Calculated properties

(100) α-CsHF2 surface, 6.1 Å slab by DFT-LDA => EA 0.93 eV
FeNiAs4 in R-3m, Ge substituting for As (4-fold site), 1 in 16 by GGA-PBEsol => substitution energy -0.06 eV
WAs2 in C2/m by PET-MAD-S 1.6 (machine-learned potential) => volume per atom 17.1 Å^3/atom
Cd3HgSTe3 in R3m by revPBE => computed energy band gap 0.41 eV
InGaS2 in P6_3mc, isolated sheet, thickness of 2 layers by optB88-vdW => computed energy band gap 1.49 eV
ScAlN2 in R3m by PBE0 => computed largest spacing between adjacent energy levels near the Fermi level 4.972 eV, computed electronic gap between occupied and empty levels 4.972 eV
SnO2 in P3121, (0001) surface, 10.4 Å film by GGA-PBEsol => nearest-neighbor distance averaged over all atoms 1.943 Å, separation of the film's two opposite outermost atomic planes 8.169 Å, minimum interatomic distance 1.920 Å
PtCoCu2Al4 in Pmm2 by GGA-PBE => lattice parameter along the a axis 3.219 Å, unit-cell parameter b 4.066 Å, lattice parameter c 8.132 Å, crystal density 7.629 g cm⁻³, nearest-neighbor distance averaged over all atoms 2.550 Å, mean bond length at the Co site for 14-fold coordination 2.739 Å